Relaxed structures from a DFT study of these cases:
- an O vacancy with added H near the interface of amorphous HfO2 on amorphous Al2O3
- an O vacancy near the interface of amorphous HfO2 on amorphous Al2O3

They can include metastable forms and reference structures, such as a clean host or a free molecule. Learned potentials proposed many of the starting structures, and made any amorphous part.

A periodic cell (Al52HHf40O157, charge +3), relaxed in r2SCAN:
250
Lattice="11 0 0 0 11 0 0 0 23.3476" pbc="T T T"
Al 3.305 7.147 0.039
O 0.739 4.488 0.153
Hf 0.046 6.522 0.26
Hf 1.183 9.463 0.317
Hf 4.672 2.241 0.44
O 9.654 3.066 0.51
O 3.755 5.431 0.544
O 2.424 0.123 0.585
O 7.086 7.222 0.657
Hf 8.152 1.826 0.802
Hf 8.039 8.913 1.049
Hf 4.471 9.977 1.043
O 10.024 8.195 1.144
O 1.756 7.593 1.21
O 4.389 7.812 1.378
O 8.573 10.96 1.48
O 7.469 4.943 1.595
O 0.946 1.882 1.68
Hf 5.366 5.773 1.819
O 6.299 9.798 1.789
O 4.399 1.08 2.037
O 5.048 3.705 1.96
O 10.168 5.59 2.024
Hf 0.023 3.705 2.114
O 0.853 9.876 2.334
O 7.062 1.746 2.647
Hf 2.298 0.666 2.76
O 3.436 9.865 2.838
O 1.668 4.342 2.927
Hf 2.867 7.922 3.113
Hf 10.624 8.388 3.12
O 8.424 9.01 3.151
Hf 8.45 5.244 3.321
O 3.904 6.23 3.347
Hf 7.375 10.857 3.326
O 9.524 3.447 3.543
O 6.578 6.417 3.507
Hf 5.259 2.552 3.642
O 1.115 7.214 3.677
O 3.41 1.819 4.121
O 9.409 6.968 4.162
O 7.065 3.954 4.356
O 8.922 0.517 4.502
O 1.222 0.792 4.463
Hf 2.597 4.973 4.479
O 4.507 4.162 4.571
Hf 7.452 7.915 4.71
O 6.288 9.701 4.66
Hf 8.355 2.479 5.042
O 10.737 9.149 4.986
O 6.413 1.542 5.199
O 3.158 8.151 5.265
Hf 10.705 0.088 5.491
O 1.782 3.459 5.543
Hf 5.783 5.502 5.507
O 7.795 6.022 5.708
O 1.363 6.012 5.893
O 5.735 7.518 5.857
Hf 10.485 7.201 6.049
Hf 4.674 9.281 5.974
O 4.119 0.211 6.063
Hf 2.566 1.598 6.062
O 10.243 2.035 6.181
O 10.094 5.114 6.163
O 8.531 8.632 6.207
O 3.892 5.522 6.612
O 1.399 0.01 6.877
O 4.244 2.748 6.855
O 8.124 3.172 6.909
Hf 0.678 4.213 7.053
Hf 5.604 1.224 7.187
Hf 2.652 7.06 7.153
O 0.889 8.206 7.273
O 9.893 10.607 7.436
O 6.322 5.017 7.459
Hf 8.43 5.115 7.478
O 7.686 0.813 7.605
Hf 7.93 9.825 7.623
O 5.861 10.057 7.636
O 9.552 6.981 7.849
O 3.669 8.709 7.842
O 1.59 2.476 7.852
Hf 9.412 1.815 8.068
Hf 4.692 4.169 8.244
O 10.091 3.84 8.42
O 1.526 5.619 8.388
Hf 0.646 9.925 8.356
O 3.881 0.786 8.679
O 5.877 2.538 8.795
O 3.973 6.061 9.275
O 10.982 0.82 9.389
O 8.482 9.279 9.421
Hf 4.283 9.908 9.399
O 8.374 5.519 9.543
Hf 2.155 1.637 9.616
O 3.239 3.538 9.6
O 2.104 10.41 9.788
Hf 9.444 7.329 9.858
O 8.863 2.222 10.006
O 0.223 8.505 9.964
O 5.823 8.476 10.063
Hf 2.23 5.134 10.182
O 5.833 10.993 10.423
O 0.856 3.728 10.501
Hf 9.574 4.094 10.507
Hf 5.483 2.032 10.732
Hf 4.699 7.038 10.85
O 5.524 4.095 10.864
O 3.436 8.644 10.941
O 10.548 6.015 10.982
Hf 7.273 9.679 11.084
O 3.639 1.564 11.226
Hf 10.144 0.967 11.303
O 8.375 7.866 11.486
Hf 1.429 9.118 11.489
O 1.237 1.463 11.638
O 8.234 0.332 11.782
O 3.077 6.094 11.871
O 10.185 2.819 12.126
O 8.282 4.454 12.067
Al 6.562 4.642 12.104
O 10.872 10.19 12.12
Al 0.895 3.241 12.231
O 6.149 6.426 12.169
O 6.407 2.132 12.614
Al 2.712 1.271 12.736
Al 10.69 6.29 12.736
O 0.99 7.556 12.821
Al 7.522 7.349 12.993
O 6.844 9.105 12.986
O 0.725 4.88 13.076
O 2.098 10.441 13.182
Al 8.075 1.38 13.327
O 2.269 2.976 13.35
H 5.05 5.864 13.526
Al 2.495 6.733 13.493
O 4.197 0.657 13.619
O 9.065 6.349 13.566
O 9.799 0.806 13.674
O 6.601 4.532 13.902
O 3.518 8.179 13.917
Al 0.272 10.734 13.902
Al 8.4 4.561 14.018
Al 5.583 1.574 14.12
O 8.603 2.825 14.313
Al 3.563 10.037 14.262
O 4.525 5.824 14.352
O 6.966 0.503 14.483
Al 1.554 4.135 14.681
O 6.741 7.315 14.736
Al 6.825 9.741 14.652
O 0.878 1.234 14.851
Al 10.206 2.157 14.916
O 2.086 5.873 15.032
Al 4.891 7.614 14.996
Al 5.472 4.509 15.224
O 5.146 9.491 15.226
O 10.812 9.657 15.211
O 10.829 3.867 15.281
O 5.213 2.736 15.434
O 8.205 9.2 15.612
O 8.422 5.213 15.801
O 3.067 10.825 15.777
Al 8.197 7.323 15.903
Al 2.178 1.365 16.045
O 2.396 3.213 15.986
O 9.978 7.097 16.196
O 9.671 1.228 16.328
Al 10.251 5.215 16.433
Al 9.304 10.426 16.379
Al 0.057 8.469 16.512
O 4.282 7.248 16.604
Al 2.335 6.285 16.812
O 5.859 4.897 16.907
Al 4.278 10.32 17.057
Al 5.529 2.333 17.222
O 1.633 7.936 17.151
O 0.76 5.511 17.309
O 7.255 2.855 17.36
Al 7.659 4.678 17.359
O 5.353 0.653 17.462
O 7.34 7.14 17.473
O 8.003 0 17.597
Al 8.534 1.671 17.575
O 10.339 9.694 17.637
O 2.521 1.549 17.742
Al 2.553 3.392 17.787
Al 5.583 7.565 17.785
O 9.596 4.409 17.935
O 3.213 5.16 17.902
O 5.468 9.279 17.952
O 2.909 10.077 18.219
O 4.429 3.142 18.427
Al 4.915 4.946 18.497
Al 6.765 10.309 18.628
Al 2.086 8.653 18.717
O 1.168 3.54 18.926
Al 0.178 5.044 19.005
O 7.613 5.128 19.094
O 9.128 2.072 19.152
O 5.302 6.568 19.174
Al 10.674 10.38 19.243
Al 2.657 0.515 19.276
Al 7.984 7.003 19.271
O 7.575 8.896 19.448
O 0.829 0.653 19.533
O 9.701 6.923 19.513
Al 8.819 3.854 19.617
O 0.66 8.998 19.704
O 1.107 6.263 19.958
O 3.052 7.915 19.956
O 6.676 0.445 20.091
Al 0.967 2.321 20.198
O 2.724 2.001 20.298
O 5.343 4.43 20.299
Al 3.96 3.203 20.427
O 9.428 10.782 20.393
Al 8.246 1.278 20.536
O 10.29 4.23 20.541
Al 10.986 7.558 20.472
O 3.753 10.647 20.551
Al 2.675 6.307 20.798
O 7.844 3.052 20.899
Al 5.719 6.103 21
O 7.248 7.013 20.998
O 2.964 4.527 21.141
Al 7.233 8.761 21.165
Al 3.968 8.889 21.157
Al 5.268 0.294 21.272
O 5.05 2.236 21.46
O 5.648 9.385 21.532
Al 6.375 3.489 21.668
O 4.312 6.964 21.737
O 0.461 2.399 21.916
Al 9.541 10.628 22.136
O 0.088 8.082 22.193
O 8.461 1.001 22.32
Al 10.372 3.859 22.342
O 6.387 5.104 22.431
O 8.381 9.301 22.421
O 1.929 6.337 22.455
O 9.442 5.537 22.727
O 3.111 8.957 22.803
Al 2.496 4.543 22.917
O 0.091 10.948 22.881
O 5.137 0.352 23.061
Al 1.328 1.516 23.282
O 6.599 2.714 23.324
O 2.806 2.771 23.251
Al 7.779 5.716 23.339

A periodic cell (Al52HHf40O157, charge +3), relaxed in r2SCAN:
250
Lattice="11 0 0 0 11 0 0 0 23.3476" pbc="T T T"
Al 3.33 7.136 0.007
O 0.755 4.475 0.135
Hf 0.072 6.508 0.231
Hf 1.21 9.443 0.306
Hf 4.685 2.237 0.428
O 9.673 3.062 0.503
O 3.773 5.422 0.536
O 2.448 0.108 0.593
O 7.121 7.229 0.636
Hf 8.169 1.83 0.802
Hf 4.508 9.974 1.025
O 10.079 8.19 1.147
Hf 8.087 8.902 1.062
O 1.804 7.577 1.166
O 4.418 7.808 1.348
O 8.602 10.965 1.489
O 7.497 4.945 1.561
O 0.953 1.854 1.678
Hf 5.393 5.758 1.787
O 6.334 9.789 1.778
O 5.076 3.703 1.948
O 4.424 1.088 2.034
O 10.204 5.59 2.018
Hf 0.046 3.689 2.091
O 0.931 9.805 2.352
O 7.097 1.756 2.674
Hf 2.305 0.638 2.762
O 3.506 9.867 2.84
O 1.715 4.31 2.868
Hf 2.908 7.922 3.034
Hf 10.686 8.296 3.129
O 8.46 8.997 3.15
Hf 8.474 5.239 3.283
O 3.954 6.245 3.338
Hf 7.421 10.857 3.304
O 9.551 3.442 3.532
O 6.62 6.42 3.485
Hf 5.242 2.55 3.632
O 1.198 7.114 3.589
O 3.392 1.814 4.109
O 9.425 6.944 4.172
O 7.108 3.992 4.367
Hf 2.572 5.012 4.423
O 8.918 0.498 4.54
O 1.2 0.765 4.458
O 4.502 4.169 4.54
Hf 7.456 7.922 4.693
O 6.313 9.736 4.658
Hf 8.38 2.484 5.036
O 10.797 9.1 4.979
O 6.404 1.603 5.219
O 3.126 8.199 5.215
Hf 10.719 0.042 5.523
O 1.767 3.498 5.517
Hf 5.781 5.519 5.469
O 1.298 6.053 5.829
O 7.779 6.103 5.771
O 5.705 7.551 5.799
Hf 4.666 9.319 5.906
O 4.11 0.239 6.053
Hf 2.534 1.624 6.059
Hf 10.38 7.236 6.119
O 10.242 2.004 6.175
O 10.053 5.148 6.214
O 8.558 8.67 6.174
O 3.869 5.571 6.549
O 4.204 2.761 6.796
O 1.378 0.023 6.893
O 8.144 3.174 6.915
Hf 0.675 4.258 7.042
Hf 2.604 7.122 6.997
Hf 5.604 1.298 7.141
O 0.845 8.222 7.333
O 6.29 4.987 7.404
Hf 8.392 5.124 7.514
O 9.88 10.582 7.529
O 7.672 0.835 7.607
Hf 7.91 9.848 7.6
O 5.811 10.09 7.616
O 1.56 2.527 7.83
O 3.654 8.712 7.807
O 9.473 7.015 7.904
Hf 9.414 1.835 8.063
Hf 4.62 4.207 8.182
O 1.585 5.64 8.319
O 10.093 3.851 8.434
Hf 0.687 9.947 8.44
O 3.739 0.86 8.625
O 5.815 2.601 8.778
Hf 4.324 10.044 9.248
O 4.131 5.956 9.284
O 0.086 0.812 9.42
O 8.087 9.119 9.39
Hf 2.158 1.802 9.638
O 3.209 3.614 9.602
O 8.348 5.505 9.583
H 2.569 7.976 9.558
Hf 9.363 7.362 9.919
O 2.272 10.132 9.931
O 8.901 2.192 10.01
O 10.97 8.702 9.999
Hf 2.179 5.284 10.187
O 5.878 0.111 10.254
O 2.496 7.547 10.419
O 0.893 3.76 10.512
Hf 9.596 4.094 10.535
O 5.214 8.66 10.574
Hf 5.511 2.135 10.747
O 5.52 4.186 10.961
O 10.573 6.052 10.988
Hf 4.721 6.742 10.978
O 3.678 1.607 11.21
Hf 7.131 9.722 11.165
Hf 10.145 0.936 11.321
O 1.265 1.439 11.62
O 8.411 8.019 11.564
Hf 1.32 9.04 11.59
O 8.206 0.309 11.787
O 3.214 5.86 11.997
O 10.215 2.777 12.103
O 8.322 4.414 12.089
O 6.357 6.467 12.082
Al 0.925 3.215 12.233
Al 6.61 4.691 12.185
O 10.817 10.148 12.199
O 6.42 2.141 12.621
Al 2.741 1.248 12.715
Al 10.767 6.263 12.777
O 1.107 7.469 12.877
Al 7.581 7.398 13.048
O 0.702 4.799 13.086
O 6.813 9.145 13.064
O 2.109 10.409 13.144
Al 8.067 1.397 13.345
O 2.271 2.919 13.372
O 4.221 0.631 13.596
O 9.12 6.347 13.565
Al 2.782 6.581 13.627
O 9.791 0.816 13.668
O 3.619 8.209 13.813
O 6.643 4.599 13.944
Al 0.257 10.739 13.941
Al 5.567 1.607 14.135
Al 8.428 4.58 14.06
O 8.614 2.836 14.32
Al 3.584 10.02 14.253
O 4.41 5.895 14.417
O 6.96 0.545 14.51
Al 1.532 4.101 14.697
Al 6.812 9.789 14.719
O 6.789 7.309 14.76
O 0.855 1.22 14.877
Al 10.197 2.158 14.938
Al 4.934 7.556 14.98
Al 5.384 4.635 15.148
O 1.99 5.846 15.076
O 10.799 9.655 15.233
O 10.816 3.854 15.317
O 5.145 9.502 15.285
O 5.171 2.832 15.361
O 8.203 9.217 15.643
O 3.026 10.791 15.749
O 8.444 5.228 15.83
Al 8.203 7.338 15.945
O 2.379 3.192 15.999
Al 2.179 1.342 16.051
O 9.978 7.105 16.229
O 9.639 1.22 16.332
Al 9.311 10.423 16.402
Al 10.248 5.212 16.463
Al 0.063 8.467 16.525
O 4.308 7.347 16.636
Al 2.295 6.267 16.824
O 5.849 4.906 16.883
Al 4.323 10.303 16.997
Al 5.495 2.398 17.13
O 1.634 7.929 17.152
O 5.282 0.727 17.259
O 7.236 2.855 17.334
Al 7.633 4.659 17.339
O 0.742 5.507 17.353
O 7.348 7.176 17.51
Al 8.495 1.663 17.573
O 8.005 10.982 17.63
O 10.348 9.695 17.655
O 2.498 1.54 17.75
Al 2.549 3.384 17.789
Al 5.594 7.618 17.812
O 3.207 5.175 17.904
O 9.603 4.38 17.952
O 5.524 9.341 18.019
O 2.959 10.066 18.199
O 4.419 3.157 18.413
Al 4.915 4.97 18.465
Al 2.122 8.654 18.699
Al 6.874 10.236 18.717
O 1.185 3.534 18.954
Al 0.173 5.029 19.029
O 9.107 2.063 19.144
O 7.616 5.119 19.078
O 5.32 6.578 19.184
Al 2.695 0.499 19.256
Al 8.008 6.966 19.284
Al 10.704 10.373 19.252
O 9.727 6.88 19.525
O 7.654 8.849 19.523
O 0.866 0.628 19.555
Al 8.825 3.845 19.602
O 0.689 8.984 19.693
O 3.071 7.904 19.947
O 1.125 6.243 19.967
O 6.706 0.43 20.102
Al 1.014 2.295 20.202
O 2.766 1.978 20.297
O 5.377 4.419 20.281
Al 3.995 3.192 20.388
O 9.456 10.789 20.399
Al 8.267 1.282 20.545
O 10.286 4.221 20.545
Al 0.016 7.546 20.459
O 3.788 10.63 20.543
Al 2.698 6.289 20.776
O 7.871 3.056 20.919
Al 5.725 6.081 20.99
O 7.278 6.959 21.037
O 3.002 4.512 21.13
Al 3.994 8.879 21.141
Al 7.261 8.705 21.226
Al 5.291 0.286 21.265
O 5.074 2.228 21.449
O 5.679 9.363 21.545
Al 6.387 3.483 21.662
O 4.331 6.955 21.729
O 0.481 2.383 21.912
Al 9.568 10.627 22.137
O 0.114 8.075 22.183
O 8.482 0.992 22.33
Al 10.386 3.844 22.326
O 1.951 6.316 22.436
O 8.425 9.29 22.438
O 6.364 5.089 22.451
O 9.462 5.533 22.72
O 3.133 8.955 22.785
Al 2.516 4.53 22.898
O 0.114 10.939 22.892
O 5.16 0.351 23.053
Al 1.346 1.499 23.279
O 6.616 2.703 23.324
O 2.816 2.759 23.25
Al 7.789 5.726 23.293

A periodic cell (Al52HHf40O157, charge +2, net moment 1 μB), relaxed in r2SCAN:
250
Lattice="11 0 0 0 11 0 0 0 23.3476" pbc="T T T"
Al 3.327 7.154 0.027
O 0.768 4.505 0.153
Hf 0.079 6.54 0.245
Hf 1.209 9.476 0.332
Hf 4.7 2.281 0.433
O 9.684 3.085 0.517
O 3.77 5.442 0.542
O 2.44 0.147 0.559
O 7.145 7.259 0.641
Hf 8.181 1.851 0.824
Hf 4.529 9.986 0.991
Hf 8.104 8.936 1.089
O 1.774 7.596 1.19
O 10.087 8.219 1.166
O 4.438 7.808 1.349
O 8.601 10.983 1.493
O 7.508 4.973 1.592
O 0.976 1.906 1.673
Hf 5.401 5.789 1.802
O 6.334 9.804 1.808
O 5.082 3.734 1.948
O 4.428 1.126 2.017
O 10.213 5.636 2.036
Hf 0.072 3.737 2.124
O 0.913 9.843 2.365
Hf 2.31 0.659 2.738
O 7.098 1.765 2.672
O 3.479 9.901 2.717
O 1.69 4.371 2.964
Hf 2.954 7.956 3.083
Hf 10.727 8.281 3.147
O 8.47 9.026 3.178
Hf 8.477 5.268 3.331
Hf 7.385 10.865 3.349
O 3.994 6.255 3.376
O 9.546 3.469 3.538
O 6.627 6.464 3.479
Hf 5.244 2.568 3.636
O 1.24 7.107 3.683
O 3.423 1.762 4.112
O 9.464 6.966 4.195
O 7.063 3.975 4.322
O 1.186 0.804 4.425
O 8.927 0.531 4.532
Hf 2.568 5.11 4.529
O 4.471 4.164 4.556
Hf 7.496 7.942 4.731
O 6.358 9.741 4.746
Hf 8.349 2.495 5.013
O 10.809 9.109 4.996
O 3.204 8.362 5.052
O 6.397 1.565 5.181
Hf 5.76 5.546 5.406
Hf 10.716 0.063 5.493
O 1.808 3.49 5.515
O 7.79 6.023 5.673
O 5.76 7.54 5.845
Hf 2.541 1.581 6.019
O 1.354 6.051 6.034
Hf 4.641 9.246 6.013
O 4.093 0.192 6.114
Hf 10.514 7.187 6.123
O 10.294 2.061 6.205
O 10.065 5.109 6.156
O 8.58 8.608 6.245
O 3.849 5.608 6.516
O 4.202 2.711 6.76
O 1.362 10.994 6.847
O 8.128 3.173 6.877
Hf 0.614 4.103 7.008
Hf 5.587 1.224 7.165
O 6.277 5.01 7.353
O 0.906 8.174 7.386
Hf 8.391 5.115 7.457
Hf 2.604 6.927 7.538
O 9.852 10.623 7.474
O 7.656 0.828 7.553
Hf 7.881 9.837 7.6
O 5.833 10.079 7.72
O 1.633 2.442 7.838
O 9.548 6.93 7.893
O 3.701 8.658 7.85
Hf 9.368 1.814 8.063
Hf 4.618 4.171 8.068
O 1.56 5.297 8.39
Hf 0.62 9.938 8.379
O 10.035 3.827 8.451
O 5.896 2.629 8.691
O 3.929 0.868 8.764
O 3.984 5.946 9.121
O 0.007 0.83 9.405
O 8.171 9.191 9.411
Hf 4.254 9.946 9.41
O 8.234 5.514 9.54
H 1.05 7.462 9.607
Hf 2.095 1.681 9.665
O 3.456 3.438 9.671
O 2.139 10.291 9.764
O 1.97 7.321 9.904
Hf 9.295 7.335 9.9
O 8.831 2.154 9.998
O 10.889 8.682 9.951
Hf 2.286 5.154 10.243
O 5.516 8.445 10.376
O 5.771 0.093 10.458
Hf 5.199 2.176 10.539
O 1.087 3.575 10.483
Hf 9.421 4.067 10.529
O 5.553 4.402 10.777
Hf 5.051 6.511 10.823
O 10.47 5.963 10.955
O 3.508 1.451 11.241
Hf 7.119 9.715 11.164
Hf 10.137 0.901 11.305
Hf 1.405 9.002 11.481
O 8.363 7.958 11.561
O 1.164 1.354 11.714
O 3.362 6.086 11.849
O 8.179 0.362 11.858
O 10.202 2.799 12.044
O 8.214 4.316 12.099
Al 0.923 3.158 12.209
O 6.377 6.307 12.242
O 10.873 10.107 12.154
Al 6.479 4.393 12.29
O 6.022 2.499 12.49
Al 10.797 6.232 12.71
Al 2.67 1.17 12.775
O 1.152 7.433 12.774
O 0.813 4.804 12.977
Al 7.58 7.331 13.059
O 6.809 9.117 13.064
O 2.086 10.373 13.222
Al 8.199 1.336 13.403
O 2.279 2.897 13.362
O 9.165 6.274 13.535
O 4.193 0.634 13.623
Al 2.832 6.628 13.561
O 9.867 0.784 13.69
O 3.616 8.219 13.918
Al 0.321 10.687 13.911
Al 5.491 1.719 14.03
O 6.659 4.521 14.06
Al 8.434 4.569 14.063
O 8.669 2.812 14.297
Al 3.595 10.017 14.283
O 6.889 0.628 14.373
O 4.426 5.872 14.403
Al 1.58 4.123 14.653
Al 6.799 9.852 14.673
O 6.822 7.291 14.786
O 0.904 1.209 14.886
Al 10.275 2.156 14.941
O 2.013 5.875 15.022
Al 4.96 7.546 14.983
Al 5.371 4.628 15.204
O 10.813 9.661 15.242
O 10.855 3.882 15.256
O 5.181 9.525 15.311
O 5.135 2.811 15.41
O 8.195 9.292 15.611
O 8.488 5.206 15.837
O 3.075 10.816 15.787
O 2.391 3.218 15.989
Al 8.206 7.412 15.964
Al 2.222 1.364 16.053
O 9.971 7.14 16.232
O 9.671 1.246 16.333
Al 10.27 5.229 16.442
Al 9.344 10.444 16.401
Al 0.082 8.481 16.535
O 4.318 7.33 16.633
Al 2.339 6.293 16.783
O 5.873 4.93 16.909
Al 4.343 10.318 17.028
Al 5.517 2.377 17.161
O 1.656 7.947 17.154
O 7.258 2.864 17.33
Al 7.655 4.669 17.334
O 0.774 5.532 17.316
O 5.354 0.703 17.395
O 7.356 7.22 17.516
O 8.033 0.008 17.626
Al 8.529 1.686 17.581
O 10.367 9.713 17.663
O 2.548 1.57 17.75
Al 2.577 3.412 17.778
Al 5.596 7.621 17.816
O 3.233 5.187 17.877
O 9.656 4.399 17.956
O 5.511 9.332 18.038
O 2.961 10.09 18.216
O 4.445 3.174 18.426
Al 4.934 4.982 18.48
Al 2.131 8.672 18.707
Al 6.843 10.299 18.691
O 1.215 3.558 18.942
Al 0.208 5.051 19.006
O 7.651 5.149 19.065
O 9.131 2.093 19.151
O 5.322 6.592 19.19
Al 2.709 0.527 19.265
Al 8.016 7.016 19.284
Al 10.716 10.4 19.264
O 0.876 0.666 19.541
O 9.732 6.937 19.524
O 7.644 8.91 19.516
Al 8.857 3.881 19.608
O 0.705 9.014 19.706
O 1.141 6.278 19.949
O 3.086 7.932 19.956
O 6.718 0.467 20.11
Al 1.023 2.332 20.203
O 2.775 2.006 20.306
O 5.394 4.447 20.293
Al 4.008 3.219 20.401
O 9.473 10.821 20.411
O 10.322 4.251 20.548
Al 0.025 7.573 20.467
Al 8.282 1.312 20.554
O 3.802 10.659 20.553
Al 2.708 6.321 20.783
O 7.893 3.092 20.917
Al 5.738 6.112 21.003
O 7.279 7.003 21.015
O 3.01 4.543 21.125
Al 7.267 8.749 21.222
Al 4.002 8.904 21.155
Al 5.306 0.322 21.273
O 5.093 2.261 21.45
O 5.681 9.392 21.571
Al 6.412 3.513 21.673
O 4.339 6.978 21.738
O 0.488 2.412 21.913
O 0.111 8.096 22.188
Al 9.563 10.653 22.152
O 8.485 1.025 22.336
Al 10.393 3.871 22.344
O 1.955 6.345 22.435
O 8.424 9.318 22.449
O 6.393 5.124 22.454
O 9.469 5.549 22.727
O 3.135 8.968 22.798
Al 2.522 4.558 22.901
O 0.106 10.961 22.903
O 5.187 0.394 23.055
O 2.83 2.791 23.237
Al 1.354 1.536 23.278
O 6.637 2.737 23.328
Al 7.807 5.743 23.333
